Calculated properties

r2SCAN+rVV10 run on tetragonal (P42/nmc) Hf₀.₅Zr₀.₅O₂:Ba with Ba at a cation-site fraction of 3.12% and compensating V_O at an O-site fraction of 1.56%, +2% biaxial strain relative to the polar phase's (111) plane, lowest-energy orientation for this phase, one Zr₁₆Hf₁₅BaO₆₃ SQS cell (remark: not checked against measurements; the tetragonal cell is distorted, and is tetragonal only on average) finished: direction-averaged optical permittivity = 4.87
HSE06 run on a Si dangling bond (backed by two Si and one O) near the interface of SiO2 on Si0.75Ge0.25(001) strained to Si, 0.7 Å into the Si0.75Ge0.25 from interface 2, total charge -1, reaction: Si-H + H in a bond of the channel → bare Si + H2 (remark: one path at one site in one model; the bonds that change differ from those named; the products have a lower arrangement; this method missed its lab check) finished: energy of the final state relative to the neutral dangling bond alone, H2 in the gas and an electron at the conduction edge of Si0.75Ge0.25 = 0.81 eV
BEEF-vdW on rescaled rev-vdW-DF2 geometries run on substitutional Ga at the Co site 0.7 Å below the Si-terminated CoSi₂(111) surface, gallium relaxes away from the ideal site (remark: the same calculation in rev-vdW-DF2 missed its lab check on pure metals; the thin clean slab is slightly more stable with its upper planes slid) finished: Ga-for-Co substitutional energy with μ(Ga) = E(GaH₃, gas) − (3/2)E(H₂, gas) and μ(Co) = E(FM bulk Co) per atom = -0.36 eV, energy of the impurity at this site relative to the same kind of site 3.8 Å deep (negative means more stable here) = -1.35 eV
PBEsol on HSE06 geometries run on monoclinic HfO2 in P21/c, S on O's site, charge -1, spin 1/2, on the O site with 3 Hf at a mean 2.08 Å, about C1 symmetry, nucleus: Hf with 6 O at 2.14 to 2.26 Å and 1 S at 2.39 Å, with the most spin finished: Voronoi spin population of the atom = 0.249 electrons
HSE06 run on quartz (SiO₂) in P3₂21, #154, Cu substitutional on Si (CuSi) (remark: less sure for a partly filled d or f shell; the carriers may be the host's own; a charge may not be stable; the host's gap may be too narrow; this method missed its lab check) finished: (1+/0) CTL above the VBM = 0.65 eV, (1+/0) CTL below the CBM = 7.17 eV
DD-r2SCAN run on cubic BAs, vacant As site (VAs), global-minimum configuration found for each charge state (remark: the same atoms are lower as another defect; not checked against measurements) finished: Ω_rel for q = +1 with EF at the valence-band maximum = -1.3 Å3, relaxation volume ΔV_rel of the +1 charge state, Fermi energy at the conduction band edge = -2.3 Å3, formation energy shift per percent of tensile biaxial (001) strain, q = +1, at EF = EV = 18 meV/%, strain coefficient of the formation energy for uniaxial stress along [110], tension positive, charge state q = +1, EF = VBM = 9 meV/%
collision-limit rate theory on r2SCAN-D4//ωB97X-D3(BJ) run on vapor-phase conversion of ScCl₃ to Sc(CH₃N(CH₃)NH)Cl₂ by protonolysis with (CH₃)₂NNH₂ (byproduct HCl) (remark: the same calculation in ωB97M-V missed its lab check on rates; no saddle was found, and the real rate may be far lower; the pair may be trapped as a complex) finished: upper bound on log10 k_HPL at 100 °C (k in cm³/molecule/s) = -12.6, upper bound on log10 k_HPL at 200 °C (k in cm³/molecule/s) = -12.2, upper bound on log10 k_HPL at 300 °C (k in cm³/molecule/s) = -11.8, upper bound on log10 k_HPL at 400 °C (k in cm³/molecule/s) = -11.6
PBE0-D3(BJ)/SMD//B3LYP-D4 run on cleavage of the Ge–O bond by HF in water for the GeCl₃-OGeH₃ cluster model of GeO₂, 3 additional explicit water molecules, 1 M etchant, associative mechanism (remark: this method missed its lab check) finished: free energy of the product complex with respect to the isolated reactants at 25 °C = 18.6 kJ mol⁻¹
rev-vdW-DF2//r2SCAN+rVV10 run on clean Si₀.₂₅Ge₀.₇₅(001)-(2×1), coherently strained to the Si lattice constant (−3.0%), reaction Si2H6(g) → Si2H5* + H* (dissociative adsorption) at the two atoms of one dimer (bare Si and bare Si), 2.36 nm² simulation cell (remark: r2SCAN+rVV10 missed its lab check on barriers; one random arrangement of the alloy) finished: barrier height referenced to the adsorbed state = 0.34 eV, apparent activation energy (TS relative to the separated reactants) = -0.21 eV, reverse reaction barrier = 1.96 eV, overall reaction barrier, maximum energy rise from any state to a subsequent state = 0.34 eV
RPBE run on Ir in Fm-3m, #225, relaxed [111] tensile loading at a fixed hydrostatic pressure of 8 GPa, with the pressurized crystal as the stress and strain reference finished: true tensile stress at 1% strain = 6.30 GPa, true tensile stress at 2.5% strain = 14.9 GPa, true tensile stress at 5% strain = 27.0 GPa, true tensile stress at 7.5% strain = 36.6 GPa
r2SCAN with semicore states run on amorphous oxide with a metal composition of In:Ga:Zn = 3:1:1, In atom (bonded to 6 O at 2.12 to 2.28 Å), defect-free, melt-quenched sample 4 (remark: such values missed their lab check, which had only other elements; a learned potential made the glass) finished: ¹¹⁵In quadrupolar coupling constant C_Q = 165 MHz
PBE0-D3(BJ) run on gaseous Si(OMe)3(OCH2CF3) finished: dipole moment = 2.37 D, E_HOMO = -8.39 eV, computed HOMO–LUMO gap = 8.18 eV, vibrational zero-point energy = 467.1 kJ mol⁻¹, S°_298 = 550 J/(mol K), harmonic frequency of the mode with the highest IR intensity = 1153 cm^-1
ωB97X-D3(BJ) run on gaseous Al(CF3)⁺, doublet, cation of: (trifluoromethyl)aluminium finished: ZPE correction = 0.357 eV, smallest harmonic wavenumber = 134 cm^-1, highest harmonic vibrational frequency = 1299 cm^-1
r2SCAN-D4/SMD//B3LYP-D4 run on aqueous reaction H2O + [Si(OH)3(OGa(OH)3)]⁻ → Si(OH)4 + [Ga(OH)4]⁻, 1 M undissociated species in pure water, implicit solvent only (remark: checked against only a few measurements) finished: reaction free energy at 25 °C = 20.0 kJ mol⁻¹
transition-state theory on rev-vdW-DF2//r2SCAN+rVV10 run on W(110) (clean surface), reaction Ru(EtCp)2 → Ru(EtCp)* + EtCp* (Ru(EtCp)2 = bis(ethylcyclopentadienyl)ruthenium) at a full inhibitor layer of trimethoxy(propyl)silane (bound by Si(nPr)(OMe)3 → SiC5H13O2* + CH2O* + ½ H2; 2.0 per nm²), 10 Pa gas pressure, 1.48 nm² cell (remark: not checked against measurements; a structure isn't fully relaxed; from a constrained structure, not a true saddle; includes a rearrangement of the surface; the inhibitors move aside, over an unknown barrier; with estimated vibrations) finished: log k (base 10, k in s⁻¹) for the surface reaction from the adsorbed state at 250 °C = -26.9
HSE06 (relaxed in HSE06) run on oxygen interstitial (O_i) in a-In-Ga-Zn-O with In:Ga:Zn = 5:1:6, at a site where it rests at charge 0 as a peroxide ion, with O bonded to Zn at 1.97 Å, Zn at 1.99 Å, and O bonded to In at 2.15 Å, In at 2.24 Å, Fermi level at the conduction band minimum, against ½O2 (remark: a learned potential made the glass; not checked against measurements, and a related check on crystals missed; one site in one model) finished: E_form, charge state 0 = 0.87 eV, E_form, charge state -1 = 0.87 eV, E_form, charge state -2 = -0.04 eV
ωB97X-D3(BJ) run on gaseous C6F14⁻, doublet, much stretched, anion of: perfluorohexane finished: lowest Hirshfeld spin population (Nα − Nβ) on one C atom = 0.00, maximum Hirshfeld Nα − Nβ on one C atom = 0.46
DD-r2SCAN run on alpha-Al₂O₃ in R-3c, #167, P substitutional on O (PO), spin magnetic moments of 0 and 1 μB in charge states +1 and 0, respectively finished: offset ΔQ of the potential energy curve minima for charge states +1 and 0 = 3.86 amu^½ Å, largest single-atom relaxation between charge states +1 and 0 = 0.61 angstrom
r2SCAN run on interstitial H at the coincidence interface of C54 TiSi2(001) with Ru(0001), solute areal density 1/(0.79 nm²), lattice-matched with 1:3 surface cells at a relative rotation of 29.9°, Ru lattice strained 2% and 1.4%, lattice parameters ordered a < b < c (remark: not checked against measurements; an idealized interface, with no sites tried inside the Ru; the conductor would break within itself first) finished: free-surface segregation energy from an interstitial site in bulk TiSi2 (negative if bound) (solute on the Ru fracture surface) = -1.18 eV
HSE06 run on ordered Hf₀.₅Zr₀.₅O₂ in Pc, #7, vacant O site next to the H interstitial (Va_O–Hᵢ), polar orthorhombic phase, Hf and Zr in alternate (001) planes, charge -2, spin 1/2, on the O site with 1 Hf and 2 Zr at a mean 2.11 Å, about C1 symmetry, nucleus: Hf with 7 O at 2.02 to 2.28 Å, 3.39 Å from the atom with the most spin (remark: hardly checked against measurements for such a metal; the isotropic part lacks core polarization) finished: hafnium-177 hyperfine interaction tensor eigenvalue closest to zero = -5.21 MHz, principal component of A(¹⁷⁷Hf) with the second-largest magnitude = -5.65 MHz, ¹⁷⁷Hf principal hyperfine coupling constant (largest in magnitude) = -7.08 MHz
ωB97M-V/SMD//B3LYP-D4 run on the aqueous cleavage of the Zr-N bond of Zr(OH)3-NHZr(OH)3 (a cluster model of the oxidised surface of a nitride of Zr) by H3PO4, 3 further explicit waters, etchant at 1 mol/L, a path on which the metal first binds the new group (remark: this method missed its lab check; the change with temperature is unreliable; rough, as its top isn't a saddle; the metal has fewer neighbors than in many solids, so may react far more easily than its film; the metal may hold too few waters; ωB97M-V's barriers on metals are below measured ones; forms with a further bridge, which can be much lower, were left out) finished: Gibbs free energy of activation ΔG‡ at 80 °C for the greatest climb from the reactants or any previously reached minimum = 62.7 kJ mol⁻¹, per-bond log10 TST rate (rate in s⁻¹) for 1 M etchant at T = 80 °C = 3.6, Gibbs free energy of activation ΔG‡ at 160 °C for the greatest climb from the reactants or any previously reached minimum = 63.8 kJ mol⁻¹, per-bond log10 TST rate (rate in s⁻¹) for 1 M etchant at T = 160 °C = 5.3
r2SCAN + T-matrix and Boltzmann transport run on β-Si₃N₄, B interstitial (Bᵢ), defect charge +1, conc. 1E20 cm-3, temp. 300 K, relaxation-time approx., w/o free-carrier scattering (remark: this method missed its lab check on dopants that give free carriers; the defect's scattering is probably a little low; this method makes the pure crystal's conductivity far too high) finished: frequency below which phonons carry 50% of the heat = 3.4 THz, cutoff phonon mean free path for 50% accumulation of κ_lat = 430 nm
DD-PBE0 on HSE06 geometries run on 4H-SiC, Fe interstitial (Feᵢ), 4H polytype, charge -1, spin 1/2, about C1 symmetry, nucleus: C with 4 Si at 1.79 to 1.98 Å and 1 Fe at 2.00 Å, 2.0 Å from the atom with the most spin finished: A_iso(¹³C) = -5.70 MHz, b(¹³C) (where A∥ = a + 2b) = 2.64 MHz, Voronoi spin population of the atom = 0.023 electrons
B2GP-PLYP-D3(BJ)//ωB97X-D3(BJ) run on SnF₄(PH₃) → SnF₃(PH₃) + F (gas phase) (remark: not checked against measurements) finished: bond cleavage energy at 0 K = 4.68 eV
CCSD(T)//ωB97X-D3(BJ) run on the gas-phase dissociative electron attachment e⁻ + SnEtCl2 → SnCl2 + C2H5⁻ (remark: not checked against measurements) finished: 0 K thermochemical limit for the reaction = 1.08 eV
ωB97X-D3(BJ) run on gaseous GeF2Cl2, name: dichlorodifluorogermane finished: Ge–F interatomic distance (central atom to ligand) = 1.708 angstrom, Ge–Cl interatomic distance (central atom to ligand) = 2.092 angstrom, angle between two Ge–Cl bonds = 113 deg, Cl–Ge–F angle = 109 deg, angle between two Ge–F bonds = 106 deg
r2SCAN run on (21-32) twin interface in MoP (WC type) (remark: not checked against measurements) finished: work of separation = 2.66 J/m²
binary-encounter-Bethe (BEB) theory on Hartree-Fock orbitals with an ωB97M-V threshold run on gaseous Nb(OMe)2, name: dimethoxoniobium (remark: not checked against measurements; Hartree-Fock's electronic state may differ from DFT's) finished: 50 eV total electron ionisation (EI) cross-section = 13.0 Å², 70 eV total electron ionisation (EI) cross-section = 13.8 Å², 100 eV total electron ionisation (EI) cross-section = 13.6 Å², 200 eV total electron ionisation (EI) cross-section = 11.1 Å², 500 eV total electron ionisation (EI) cross-section = 6.64 Å², 1000 eV total electron ionisation (EI) cross-section = 4.06 Å²
ωB97M-V//ωB97X-D3(BJ) run on gaseous RuCp(SiH3), name: (cyclopentadienyl)(silyl)ruthenium (remark: not checked against measurements; a ground state's spin is unsure) finished: adiabatic electron affinity (AEA) = 1.12 eV
PBEsol + Landauer transport run on H-decorated (11-23)[1-100] symmetric tilt grain boundary in hcp Ru, interstitial solute, N/A = 1.21 nm⁻² (remark: the same calculation in r2SCAN missed its lab check on pure metals' clean boundaries; may not be converged) finished: change in specific resistance relative to the clean grain boundary = -0.006 fΩ m², specific resistance = 0.641 fΩ m², 1 − T̄ (T̄ = mean electron transmission probability) = 52.6 %, area-normalised Landauer conductance, G/A = 0.8200 ×10¹⁵ S/m²
rev-vdW-DF2 run on MoH2Cp2 adsorbed on Mo(321) finished: nearest-neighbor distance from adsorbate Mo to surface Mo = 2.78 angstrom, shortest interfacial C–Mo bond, adsorbate C to surface Mo = 2.16 angstrom, shortest interfacial H–Mo bond, adsorbate H to surface Mo = 1.85 angstrom, d_max(C-C) within the adsorbate = 1.52 angstrom, longest Mo-C bond length in the adsorbate = 2.58 angstrom, longest Mo-H bond length in the adsorbate = 1.83 angstrom
RPBE on r2SCAN geometries run on Ta in P42/mnm, dissolved Ru (remark: the same calculation in r2SCAN missed its lab check) finished: equilibrium activation enthalpy of interstitial diffusion, with its most stable site as the zero of energy = 4.18 eV